Compound & System & Method & Remark & Energy change from the stoichiometric interface (relative to O2 at 0 K, uncorrected) [eV per O removed] \\
\hline
polar Pca2_1 Hf$_{0.5}$Zr$_{0.5}$O$_2$(111) slab between the (0001) faces of two ruthenium electrodes shorted together & 6 cation planes thick, ordered alloy, hcp Ru strained to fit the film, abrupt single-domain model, polarization counted from cubic fluorite, with 1 O removed for each outermost cation at its top interface, polarized toward the top interface & RPBE on r²SCAN+rVV10 geometries & not checked against measurements; includes any change in the interface's reconstruction & 3.52 \\